Computed values

DFT-HSE06 gives ordered PbSe0.8Te0.2 (I4/mmm) a theoretical electronic band gap of 0.66 eV.
DFT-r2SCAN predicts that TiFeN (P4/nmm) has an incompressibility of 208 GPa.